Computed values

Within LAK on r2SCAN geometries, an O atom (neighbours Ga at 1.80 Å (which has 4 O), Ga at 1.85 Å (4 O), Ga at 2.30 Å (4 O); 2.71 Å from the defect) at an O vacancy (charge +1; the missing O was bonded to 2 Ga and 1 Zn; nearest metals Ga at 1.7 Å, Ga at 2.5 Å, Zn at 2.6 Å, Ga at 2.9 Å and Ga at 3.5 Å) in In-Ga-Zn oxide (amorphous, 1:4:1 metal atomic ratio) (remark: a learned potential made the glass; it may ionize in a larger cell; this form is never the stable one in HSE06) is found to have a s contribution to the local spin moment in the PAW sphere of 0.013 electrons and a p-projected spin density integrated over the atomic PAW sphere of 0.031 electrons. An O atom (neighbours Ga at 1.83 Å (which has 3 O), Ga at 1.87 Å (4 O), Zn at 2.12 Å (4 O); 2.51 Å from the defect) at an O vacancy holding one H (charge 0; as H on metal; the missing O was bonded to 1 In, 1 Ga and 2 Zn; nearest metals Zn at 2.0 Å, Zn at 2.0 Å, Ga at 2.5 Å, In at 2.6 Å and Ga at 3.3 Å) in amorphous InGaZnO4 was studied in DFT (r2SCAN) (remark: a learned potential made the glass; this form is never the stable one in HSE06), where its s contribution to the local spin moment in the PAW sphere equals 0.007 electrons and its p-projected spin density integrated over the atomic PAW sphere equals 0.084 electrons. Within LAK on r2SCAN geometries, an In atom (neighbours O at 2.05, 2.10, 2.12 and 2.16 Å; nearest metal In at 3.13 Å; 2.19 Å from the defect) at an O vacancy (charge +1; the missing O was bonded to 3 In; nearest metals In at 2.2 Å, In at 2.3 Å, In at 2.8 Å, Zn at 3.6 Å and In at 3.7 Å) in amorphous In-Ga-Zn oxide (In:Ga:Zn = 10:1:1) (remark: a learned potential made the glass; it may ionize in a larger cell; this form is never the stable one in HSE06) is found to have a s contribution to the local spin moment in the PAW sphere of 0.033 electrons, a p-projected spin density integrated over the atomic PAW sphere of 0.027 electrons and a d spin density integrated over the atom's PAW sphere of 0.011 electrons. An In atom (neighbours O at 2.09, 2.11, 2.15 and 2.21 Å; nearest metal In at 3.15 Å; 2.01 Å from the defect) with the most spin in its sphere at an O vacancy with one H 3.0 Å away (charge 0; as H on metal; the missing O was bonded to 2 In, 1 Ga and 1 Zn; the metals nearest to the vacant site are In at 2.0 Å, In at 2.1 Å, In at 2.5 Å, Zn at 2.6 Å and Ga at 3.2 Å) in In-Ga-Zn oxide (amorphous, 3:1:1 metal atomic ratio) was studied in HSE06 on r2SCAN geometries (remark: a learned potential made the glass; this form is never the stable one in HSE06), where its s contribution to the local spin moment in the PAW sphere equals 0.090 electrons, its p-projected spin density integrated over the atomic PAW sphere equals 0.063 electrons and its d spin density integrated over the atom's PAW sphere equals 0.010 electrons. A Ga atom (neighbours O at 1.83, 1.90 and 1.91 Å; nearest metal Ga at 3.12 Å; 1.72 Å from the defect) with the most spin in its sphere at an O vacancy holding one H (charge 0; as H on metal; the missing O was bonded to 3 Ga; nearest metals Ga at 1.7 Å, Ga at 1.9 Å, Ga at 2.3 Å, Zn at 3.4 Å and Zn at 3.7 Å) in a-GaZnO (Ga:Zn = 1:2) was studied in DFT (r2SCAN) (remark: a learned potential made the glass; it may ionize in a larger cell; this form is never the stable one in HSE06), where its s contribution to the local spin moment in the PAW sphere equals 0.153 electrons, its p-projected spin density integrated over the atomic PAW sphere equals 0.100 electrons and its d spin density integrated over the atom's PAW sphere equals 0.002 electrons. Within DFT (r2SCAN), an In atom (neighbours O at 2.12, 2.13, 2.14, 2.14 and 2.15 Å; H at 2.07 Å; nearest metal Zn at 2.92 Å; 2.07 Å from the defect) at an O vacancy holding one H (charge 0; as H on metal; the missing O was bonded to 3 In; nearest metals Ga at 2.0 Å, In at 2.3 Å, In at 2.3 Å, In at 2.6 Å and In at 3.7 Å) in In-Ga-Zn oxide (amorphous, 4:1:1 metal atomic ratio) (remark: a learned potential made the glass; the structure isn't a minimum in HSE06; it may ionize in a larger cell; this form is never the stable one in HSE06) is found to have a s contribution to the local spin moment in the PAW sphere of 0.004 electrons, a p-projected spin density integrated over the atomic PAW sphere of 0.010 electrons and a d spin density integrated over the atom's PAW sphere of 0.007 electrons. Within HSE06 on r2SCAN geometries, an H atom (neighbours Ga at 1.61 Å (which has 3 O), Ga at 2.03 Å (4 O); nearest O at 2.61 and 2.63 Å) at an O vacancy holding one H (charge 0; as H on metal; the missing O was bonded to 3 Ga; nearest metals Ga at 2.0 Å, Ga at 2.0 Å, Ga at 2.1 Å, Ga at 3.2 Å and Ga at 3.4 Å) in a-GaZnO (Ga:Zn = 5:1) (remark: a learned potential made the glass; it may ionize in a larger cell; this form is never the stable one in HSE06) is found to have a s contribution to the local spin moment in the PAW sphere of 0.004 electrons. A Ga atom (neighbours O at 1.82, 1.83, 1.85 and 1.85 Å; nearest metal Ga at 2.96 Å; 2.15 Å from the defect) at an O vacancy with one H 3.4 Å away (charge 0; as H on metal; the missing O was bonded to 3 Ga; the metals nearest to the vacant site are Ga at 2.2 Å, Ga at 2.4 Å, Ga at 2.6 Å, Ga at 3.1 Å and Ga at 3.3 Å) in amorphous form of Ga2O3 was studied in DFT (r2SCAN) (remark: a learned potential made the glass; this form is never the stable one in HSE06), where its s contribution to the local spin moment in the PAW sphere equals -0.001 electrons, its p-projected spin density integrated over the atomic PAW sphere equals -0.001 electrons and its d spin density integrated over the atom's PAW sphere equals 0.000 electrons. Within HSE06 on r2SCAN geometries, an In atom (neighbours O at 2.08, 2.09, 2.14, 2.20 and 2.23 Å; nearest metal Zn at 2.92 Å; 2.09 Å from the defect) at an O vacancy with one H 2.6 Å away (charge 0; as H on metal; the missing O was bonded to 3 In; the metals nearest to the vacant site are In at 2.0 Å, In at 2.1 Å, In at 2.3 Å, Zn at 3.3 Å and Zn at 3.3 Å) in a-InZnO (In:Zn = 5:1) (remark: a learned potential made the glass; it may ionize in a larger cell; this form is never the stable one in HSE06) is found to have a s contribution to the local spin moment in the PAW sphere of 0.006 electrons, a p-projected spin density integrated over the atomic PAW sphere of 0.005 electrons and a d spin density integrated over the atom's PAW sphere of 0.004 electrons. Within DFT (r2SCAN), an H atom (neighbours Ga at 1.64 Å (which has 3 O), Ga at 1.80 Å (3 O); nearest O at 2.62 and 2.70 Å) at an O vacancy holding one H (charge 0; as H on metal; the missing O was bonded to 2 Ga and 1 Zn; nearest metals Ga at 1.7 Å, Ga at 1.9 Å, Zn at 2.3 Å, Zn at 3.0 Å and Zn at 3.3 Å) in a-GaZnO (Ga:Zn = 1:1) (remark: a learned potential made the glass; it may ionize in a larger cell; this form is never the stable one in HSE06) is found to have a s contribution to the local spin moment in the PAW sphere of 0.015 electrons. An O atom (neighbours Zn at 1.92 Å (which has 4 O), In at 2.03 Å (3 O), In at 2.18 Å (5 O); 3.89 Å from the defect) at an O vacancy holding one H (charge 0; as H on metal; the missing O was bonded to 3 In; nearest metals In at 1.8 Å, In at 2.3 Å, In at 2.3 Å, Zn at 3.1 Å and In at 3.5 Å) in a-InZnO (In:Zn = 2:1) was studied in HSE06 on r2SCAN geometries (remark: a learned potential made the glass; it may ionize in a larger cell; this form is never the stable one in HSE06), where its s contribution to the local spin moment in the PAW sphere equals 0.003 electrons and its p-projected spin density integrated over the atomic PAW sphere equals 0.050 electrons. Within HSE06 on r2SCAN geometries, an O atom (neighbours Ga at 1.84 Å (which has 4 O), In at 2.05 Å (3 O), In at 2.19 Å (5 O); 1.9 Å from the defect) at an O vacancy with one H 3.4 Å away (charge 0; as H on metal; the missing O was bonded to 3 In and 1 Ga; the metals nearest to the vacant site are In at 1.6 Å, Ga at 2.2 Å, In at 2.3 Å, In at 3.3 Å and Ga at 3.6 Å) in a-InGaO (In:Ga = 1:1) (remark: a learned potential made the glass; this form is never the stable one in HSE06) is found to have a s contribution to the local spin moment in the PAW sphere of 0.005 electrons and a p-projected spin density integrated over the atomic PAW sphere of 0.073 electrons. Within HSE06 on r2SCAN geometries, an O atom (neighbours Ga at 1.84 Å (which has 3 O), Zn at 1.94 Å (4 O), In at 2.08 Å (5 O); 2.92 Å from the defect) at an O vacancy holding one H (charge 0; as H on metal; the missing O was bonded to 2 Ga and 1 Zn; nearest metals Ga at 1.7 Å, Zn at 2.0 Å, Ga at 2.3 Å, Zn at 3.2 Å and Ga at 3.3 Å) in In-Ga-Zn oxide (amorphous, 1:3:6 metal atomic ratio) (remark: a learned potential made the glass; this form is never the stable one in HSE06) is found to have a s contribution to the local spin moment in the PAW sphere of 0.004 electrons and a p-projected spin density integrated over the atomic PAW sphere of 0.083 electrons. Within LAK on r2SCAN geometries, an H atom (neighbours Ga at 1.72 Å (which has 3 O), Ga at 1.74 Å (4 O); nearest O at 2.69 and 2.82 Å) at an O vacancy holding one H (charge 0; as H on metal; the missing O was bonded to 2 Ga and 1 Zn; nearest metals Ga at 1.8 Å, Ga at 1.9 Å, Zn at 3.3 Å, Ga at 3.3 Å and Ga at 3.3 Å) in a-GaZnO (Ga:Zn = 2:1) (remark: a learned potential made the glass; the structure isn't a minimum in HSE06; it may ionize in a larger cell; this form is never the stable one in HSE06) is found to have a s contribution to the local spin moment in the PAW sphere of 0.003 electrons. An H atom (neighbours Ga at 1.65 Å (which has 4 O), In at 2.29 Å (5 O); nearest O at 2.63 and 2.63 Å) at an O vacancy holding one H (charge 0; as H on metal; the missing O was bonded to 2 In and 2 Ga; nearest metals Ga at 2.0 Å, Ga at 2.0 Å, In at 2.5 Å, In at 2.5 Å and In at 3.5 Å) in amorphous In-Ga-Zn oxide (In:Ga:Zn = 2:3:1) was studied in HSE06 on r2SCAN geometries (remark: a learned potential made the glass; this form is never the stable one in HSE06), where its s contribution to the local spin moment in the PAW sphere equals 0.022 electrons. Within HSE06 on r2SCAN geometries, an O atom (neighbours Ga at 1.86 Å (which has 5 O), Ga at 1.91 Å (4 O), Ga at 1.97 Å (6 O); 2.93 Å from the defect) at an O vacancy with one H 3.3 Å away (charge 0; as H on metal; the missing O was bonded to 3 Ga; the metals nearest to the vacant site are Ga at 1.4 Å, Ga at 1.8 Å, Ga at 2.2 Å, Ga at 3.2 Å and Ga at 3.6 Å) in a-InGaO (In:Ga = 1:5) (remark: a learned potential made the glass; this form is never the stable one in HSE06) is found to have a s contribution to the local spin moment in the PAW sphere of 0.005 electrons and a p-projected spin density integrated over the atomic PAW sphere of 0.064 electrons. An In atom (neighbours O at 2.11, 2.18, 2.20, 2.21, 2.25 and 2.64 Å; nearest metal Zn at 3.24 Å; 3.97 Å from the defect) at an O vacancy with one H 2.3 Å away (charge 0; as H on metal; the missing O was bonded to 4 In; the metals nearest to the vacant site are In at 1.9 Å, In at 2.3 Å, In at 2.6 Å, In at 2.8 Å and In at 3.5 Å) in In-Ga-Zn oxide (amorphous, 2:1:1 metal atomic ratio) was studied in HSE06 on r2SCAN geometries (remark: a learned potential made the glass; this form is never the stable one in HSE06), where its s contribution to the local spin moment in the PAW sphere equals 0.002 electrons, its p-projected spin density integrated over the atomic PAW sphere equals 0.001 electrons and its d spin density integrated over the atom's PAW sphere equals 0.000 electrons. A Zn atom (neighbours O at 1.93, 1.93 and 2.00 Å; nearest metal Ga at 2.83 Å; 2.03 Å from the defect) at an O vacancy (charge +1; the missing O was bonded to 1 Ga and 3 Zn; nearest metals Ga at 1.7 Å, Zn at 2.0 Å, Zn at 2.6 Å, Zn at 2.8 Å and Ga at 3.2 Å) in a-GaZnO (Ga:Zn = 1:5) was studied in HSE06 on r2SCAN geometries (remark: a learned potential made the glass; this form is never the stable one in HSE06), where its s contribution to the local spin moment in the PAW sphere equals 0.026 electrons, its p-projected spin density integrated over the atomic PAW sphere equals 0.039 electrons and its d spin density integrated over the atom's PAW sphere equals 0.013 electrons. Within DFT (r2SCAN), an In atom (neighbours O at 2.06, 2.12, 2.13 and 2.31 Å; nearest metal Ga at 3.11 Å; 2.02 Å from the defect) with the most spin in its sphere at an O vacancy (charge +1; the missing O was bonded to 1 In and 2 Ga; nearest metals Ga at 2.0 Å, In at 2.0 Å, Ga at 2.5 Å, Ga at 3.0 Å and Ga at 3.4 Å) in amorphous In-Ga oxide (In:Ga = 1:2) (remark: a learned potential made the glass; this form is never the stable one in HSE06) is found to have a s contribution to the local spin moment in the PAW sphere of 0.108 electrons, a p-projected spin density integrated over the atomic PAW sphere of 0.079 electrons and a d spin density integrated over the atom's PAW sphere of 0.009 electrons. Within HSE06 on r2SCAN geometries, an O atom (neighbours Ga at 1.87 Å (which has 3 O), In at 2.14 Å (5 O), In at 2.25 Å (5 O), In at 2.33 Å (6 O); 2.59 Å from the defect) at an O vacancy (charge +1; the missing O was bonded to 2 In and 1 Ga; nearest metals Ga at 1.8 Å, In at 2.1 Å, In at 2.3 Å, In at 3.2 Å and Ga at 3.3 Å) in a-InGaO (In:Ga = 2:1) (remark: a learned potential made the glass; the structure isn't a minimum in HSE06; it may ionize in a larger cell; this form is never the stable one in HSE06) is found to have a s contribution to the local spin moment in the PAW sphere of 0.008 electrons and a p-projected spin density integrated over the atomic PAW sphere of 0.047 electrons. A Zn atom (neighbours O at 1.90, 1.93 and 1.94 Å; nearest metal In at 2.75 Å; 1.9 Å from the defect) at an O vacancy holding one H (charge 0; as H on metal; the missing O was bonded to 2 In and 2 Zn; nearest metals Zn at 1.9 Å, In at 2.0 Å, In at 2.0 Å, Zn at 2.3 Å and Zn at 3.1 Å) in In-Ga-Zn oxide (amorphous, 5:1:6 metal atomic ratio) was studied in LAK on r2SCAN geometries (remark: a learned potential made the glass; it may ionize in a larger cell; this form is never the stable one in HSE06), where its s contribution to the local spin moment in the PAW sphere equals 0.034 electrons, its p-projected spin density integrated over the atomic PAW sphere equals 0.049 electrons and its d spin density integrated over the atom's PAW sphere equals 0.008 electrons. Within DFT (r2SCAN), an In atom (neighbours O at 2.12, 2.12, 2.15 and 2.29 Å; H at 2.05 Å; nearest metal Zn at 3.21 Å; 2.05 Å from the defect) at an O vacancy with one H 2.2 Å away (charge 0; as H on metal; the missing O was bonded to 2 In and 1 Ga; the metals nearest to the vacant site are Ga at 1.7 Å, In at 2.0 Å, In at 2.4 Å, Ga at 3.4 Å and Zn at 3.5 Å) in amorphous In-Ga-Zn oxide (In:Ga:Zn = 3:1:2) (remark: a learned potential made the glass; this form is never the stable one in HSE06) is found to have a s contribution to the local spin moment in the PAW sphere of 0.008 electrons, a p-projected spin density integrated over the atomic PAW sphere of 0.013 electrons and a d spin density integrated over the atom's PAW sphere of 0.007 electrons. A Zn atom (neighbours O at 1.98, 1.99, 2.06 and 2.08 Å; nearest metal Zn at 2.82 Å; 4.18 Å from the defect) at an O vacancy with one H 3.8 Å away (charge 0; as H on metal; the missing O was bonded to 2 In and 1 Zn; the metals nearest to the vacant site are Zn at 1.6 Å, Ga at 1.8 Å, Zn at 2.2 Å, Zn at 3.1 Å and In at 3.1 Å) in In-Ga-Zn oxide (amorphous, 2:1:2 metal atomic ratio) was studied in HSE06 on r2SCAN geometries (remark: a learned potential made the glass; this form is never the stable one in HSE06), where its s contribution to the local spin moment in the PAW sphere equals 0.005 electrons, its p-projected spin density integrated over the atomic PAW sphere equals 0.003 electrons and its d spin density integrated over the atom's PAW sphere equals 0.001 electrons. Within HSE06 on r2SCAN geometries, an O atom (neighbours Zn at 2.06 Å (which has 4 O), In at 2.20 Å (5 O), In at 2.24 Å (5 O), In at 2.53 Å (6 O), In at 2.54 Å (6 O); 2.89 Å from the defect) at an O vacancy with one H 2.1 Å away (charge 0; as H on metal; the missing O was bonded to 2 In, 1 Ga and 1 Zn; the metals nearest to the vacant site are In at 1.7 Å, In at 1.8 Å, Ga at 2.5 Å, Zn at 2.6 Å and Zn at 3.2 Å) in In-Ga-Zn oxide (amorphous, 2:1:3 metal atomic ratio) (remark: a learned potential made the glass; this form is never the stable one in HSE06) is found to have a s contribution to the local spin moment in the PAW sphere of 0.004 electrons and a p-projected spin density integrated over the atomic PAW sphere of 0.053 electrons.